Simulation summary

Formula & Symmetry & Case & Functional & Remark & Highest phonon wavenumber at q = 0 (without LO–TO splitting) [cm-1] \\
\hline
In2GaAl2Sb5 & R3m & at 1 GPa & PBEsol & without LO-TO splitting & 321 \\
ZrV$_3$CN$_3$ & Amm2 & - & PET-OMAD-S (machine-learned potential) & without LO-TO splitting & 749 \\
ordered WZrS$_{3.5}$Se$_{0.5}$ & P3m1 & - & rVV10 & without LO-TO splitting & 391 \\
Pb3Hf2O7 & I4/mmm & - & PBEsol & without LO-TO splitting & 709 \\
ordered Sr$_{0.5}$Ca$_{0.5}$SnO$_3$ & Imm2 & - & PBEsol & without LO-TO splitting & 723 \\
FeB & P-6m2 & +2.25% biaxial strain in the (11-20) plane & LDA & without LO-TO splitting & 619 \\
tungsten aluminum oxide WAlO$_4$ & C2/m & (001) in-plane biaxial strain of +2% & PET-OMAD-S+D3(BJ) (machine-learned potential) & without LO-TO splitting & 863 \\
Nb2AsP & Pc & +3.6% shear strain between [100] and [010] & PBEsol & without LO-TO splitting & 375 \\